Within r2SCAN+rVV10, bis(tert-butylimido)bis(dimethylamido)molybdenum adsorbed on a full inhibitor layer of trimethoxy(propyl)silane (bound by Si(nPr)(OMe)3 → SiC5H13O2* + CH3O*; 1.7 per nm²), less one molecule per cell, on clean TiN (100) facet (1.78 nm² cell) is found to have a closest N···Ti contact, N of the molecule to Ti of the surface of 1.92 Å, a vertical distance of the precursor's Mo above the undisturbed layer's highest heavy atom of -2.0 Å and a total Bader charge of the adsorbed molecule of -1.13 e. (ethylcyclopentadienyl)(pyrrolyl)ruthenium adsorbed on amorphous TiO2 with 4.1 OH per nm² (1.46 nm² cell) was studied in r2SCAN+rVV10 (remark: one patch of a glass that a learned potential made), where its closest N···Ti contact, N of the molecule to Ti of the surface equals 2.22 Å and its total Bader charge of the adsorbed molecule equals 0.13 e.